Simulation summary

compound & symmetry & case & theory & remark & result \\
\hline
K2Ag3In & Pmma & (001) surface & r2SCAN & - & surface energy 0.48 J/m² \\
γ-gallium selenide & R3m & - & HSE06+D3 & - & magnetic moment 0.00 μB per atom \\
Sr3Th6Sn2Bi3Sb4 & P31m & - & r2SCAN+rVV10 & - & magnetic moment 0.00 μB per atom \\
FeTiN2 & P4/mmm & neutral nitrogen vacancy (VN) & r2SCAN & - & change of the net moment by a vacancy 0.24 μB \\
Y3Ir3Si & C2/m & - & r2SCAN & - & density 10.17 g/cm³; energy above competing phases 50 meV/atom; cohesive energy 6.44 eV/atom; states at Fermi level 0.44 per eV per atom \\
Mn3Al2Ge3O12 & Ia-3d & - & r2SCAN+U & - & bulk modulus 158 GPa \\
Ag7MnTiV7O8F32 & P1 & - & r2SCAN & - & bulk modulus 36 GPa \\
NbTc4Ge2 & P42/mnm & - & r2SCAN & - & magnetic moment 0.00 μB per atom \\
Sc15VReRu8Pt7 & R3m & (10-10) face & PBEsol & - & surface energy 2.17 J/m² \\
Pb5O8 & C2/m & - & r2SCANh & - & formation energy -1.01 eV per atom \\
K6ZnAs2Te & R-3m & - & HSE06 & - & computed least direct gap 1.69 eV; computed band gap with spin-orbit coupling 1.61 eV \\
MgVRh2 & Fm-3m & - & r2SCAN, with faces that a learned potential relaxed and DFT didn't & - & formation energy of a 5 nm particle, from slabs that a learned potential relaxed and DFT didn't -0.221 eV per atom \\
Cs3Y2I9 & P63/mmc & - & r2SCAN & - & density 4.21 g/cm³; energy above competing phases -2 meV/atom; cohesive energy 3.28 eV/atom \\
LiAlTa2Nb2O12 & C2/m & - & r2SCAN & - & bulk modulus 173 GPa \\
Pt4Zn3Al & P4/mmm & (104) surface, slab: large & RPBE & - & adsorption energy of C by RPBE 3.34 eV; adsorption energy of O by RPBE -0.28 eV; adsorption energy of C less that of O by RPBE 3.62 eV \\
CsKSi2 & P23 & neutral potassium vacancy (VK), K-rich & r2SCAN & - & formation energy 1.33 eV \\
SnGe3O8 & P-421m & - & r2SCAN & - & volume 10.0 Å³ per atom \\
GaAl3As4 & P-43m & (100) face & r2SCAN & on (100), N next to Al, H to As & barrier to splitting adsorbed NH3 in r2SCAN 0.68 eV; transition-state energy for splitting NH3 in r2SCAN -0.61 eV; energy of NH3's fragments side by side in r2SCAN -1.22 eV \\
Zr3TaC4 & Cmmm & - & r2SCAN & - & bulk modulus 257 GPa \\
EuAg3MgIr3(SO4)8 & C2/m & - & HSEsol & - & computed band gap 2.16 eV \\
Zr2SiAsSe2 & Pmmm & (011) face & r2SCAN & - & surface energy 0.46 J/m² \\
LiGeSi3As4 & Pbam & - & r2SCAN+rVV10, for its lowest face & - & surface energy 0.31 J/m²; ionisation energy of the face 4.87 eV \\
Hf2Zr2WC5 & C2/m & - & r2SCAN & - & bulk modulus 266 GPa \\
RbZr2NiIr3PdAl2As2 & P3m1 & - & r2SCAN & - & magnetic moment 0.00 μB per atom \\